ScCu3Se3 (No. 148) | HSE06 hybrid DFT | calculated smallest direct gap: 1.83 eV | calculated band gap including spin-orbit coupling: 1.57 eV
langasite-type Zn3La3Ge2SbO14 | HSE06 hybrid DFT | calculated smallest direct gap: 4.91 eV | calculated band gap including spin-orbit coupling: 4.84 eV | volumetric mass density: 5.80 g/cc | formation energy ΔE_cp relative to the most competing phases: 5 meV per atom
SnZnCu2Te2Se2 (No. 5) | HSE06 hybrid DFT | calculated smallest direct gap: 0.57 eV
Ag2GeO3 (P212121) | HSE06 hybrid DFT | calculated smallest direct gap: 1.33 eV